DFT results

Q: What does PBEsol on HSE06 geometries give for S_N in beta-Si3N4 (charge -2, spin 1/2, on the N site with 3 Si at a mean 1.74 Å, about C1 symmetry, nucleus: Si with 3 N at 1.77 to 1.85 Å and 1 Si at 2.44 Å, 3.03 Å from the atom with the most spin) (remark: this charge is never the stable one; the isotropic part lacks core polarization)?
A: The isotropic hyperfine constant a(²⁹Si) is -45.4 MHz and the ²⁹Si anisotropic hyperfine parameter b (with A∥ = a + 2b) is -9.51 MHz.

Q: What does ωB97M-V without VV10//ωB97X-D3(BJ) give for gaseous SiCl2BrI (name: bromodichloroiodosilane) (remark: not checked against measurements)?
A: The isotropic static electronic polarizability is 15.8 Å3.